First-principles data

Ti$_{5}$Nb (Amm2, orthorhombic), -1% [001] uniaxial strain / r2SCAN meta-GGA / longest distance from Nb to its first shell of neighbours 3.618 Å / mean transverse strain 0.355 %
Nb2Pd4InGa (Pmmm) / r2SCAN meta-GGA / longest distance from Nb to its first shell of neighbours 2.927 Å
Nb$_{2}$MoTe$_{6}$ (C2/m, monoclinic), under biaxial strain of +0.5% in the (100) plane / r²SCAN+D3(BJ) / longest distance from Nb to its first shell of neighbours 3.237 Å / strain normal to the (100) plane -0.353 %
foordite SnNb$_{2}$O$_{6}$, under biaxial strain of +4.5% in the (001) plane / r2SCAN meta-GGA / longest distance from Nb to its first shell of neighbours 2.257 Å / strain normal to the (001) plane -3.010 %
Nb3B4 (Immm), +2.4% biaxial strain in the (010) plane / r2SCAN meta-GGA / longest distance from Nb to its first shell of neighbours 2.651 Å / strain normal to the (010) plane -1.464 %
BaSrNb$_{4}$O$_{12}$ (P2/m, monoclinic), under biaxial strain of +2.4% in the (100) plane / r2SCAN meta-GGA / longest distance from Nb to its first shell of neighbours 2.216 Å / strain normal to the (100) plane -2.615 %
Nb6Cr2Sn (Imm2) / r2SCAN meta-GGA / longest distance from Nb to its first shell of neighbours 3.503 Å
Ta8NbV5 (Pm), -3% uniaxial strain along [100] / r2SCAN meta-GGA / longest distance from Nb to its first shell of neighbours 2.881 Å / mean transverse strain 1.329 %
HfNb$_{2}$P (Cmcm, orthorhombic), under biaxial strain of +3% in the (001) plane / r2SCAN meta-GGA / longest distance from Nb to its first shell of neighbours 3.197 Å / strain normal to the (001) plane -2.127 %
ZrTaNb$_{6}$ (Amm2, orthorhombic) / r2SCAN meta-GGA / longest distance from Nb to its first shell of neighbours 3.572 Å
Ca$_{2}$LaNbO$_{6}$ (P2$_{1}$/c, monoclinic), -0.5% [001] uniaxial strain / r2SCAN meta-GGA / longest distance from Nb to its first shell of neighbours 2.027 Å / mean transverse strain 0.159 %
NbWGe$_{2}$Si$_{2}$ (C2/m, monoclinic), under biaxial strain of +1.6% in the (001) plane / r2SCAN meta-GGA / longest distance from Nb to its first shell of neighbours 2.762 Å / strain normal to the (001) plane -0.886 %
Nb$_{6}$MoPd (Cmmm, orthorhombic) / r2SCAN meta-GGA / longest distance from Nb to its first shell of neighbours 3.359 Å
Nb$_{2}$MoIr$_{3}$Co$_{6}$ (Pmmm, orthorhombic), under biaxial strain of +1.2% in the (001) plane / GGA-PBEsol / longest distance from Nb to its first shell of neighbours 2.692 Å / strain normal to the (001) plane -1.099 %
Sr$_{2}$MgNbO$_{6}$ (C2/m, monoclinic), under biaxial strain of -1.5% in the (001) plane / r2SCAN meta-GGA / longest distance from Nb to its first shell of neighbours 1.969 Å / strain normal to the (001) plane 1.163 %
NbSn$_{2}$S$_{6}$ (C2/m, monoclinic), +3% [001] uniaxial strain / r²SCAN+D3(BJ) / longest distance from Nb to its first shell of neighbours 2.501 Å / mean transverse strain -0.618 %
BiNbO4 (Cmc21), +2% uniaxial strain along [010] / r2SCAN meta-GGA / longest distance from Nb to its first shell of neighbours 2.213 Å / mean transverse strain -0.181 %
NbSn$_{3}$S$_{5}$Se$_{3}$ (Cm, monoclinic), at 1 GPa / r2SCAN meta-GGA / longest distance from Nb to its first shell of neighbours 2.774 Å / change in volume -2.424 %
Nb$_{2}$RuIrO$_{8}$ (Imm2, orthorhombic) / r2SCAN meta-GGA / longest distance from Nb to its first shell of neighbours 2.061 Å